DFT results

- Zn4MgSSe4 (R3m), +1.5% biaxial strain in the (10-10) plane, other dimensions held: GW (G₀W₀@r2SCAN) calculated smallest direct gap 2.665 eV
- Ta4Li3KO12 (Im-3): SevenNet-l3i5 (machine-learned potential) longitudinal speed of sound in a polycrystal 5.997 km/s, transverse speed of sound in a polycrystal 3.730 km/s, elastic Debye temperature 543.4 K
- W2ZnC (R-3m): r²SCAN volume 13.0 Å³ per atom
- TiNbCSi (R3m): revTPSS density of states within about 0.2 eV of the Fermi level 0.613 states/eV per atom, mean Fermi velocity 4.094 10⁵ m/s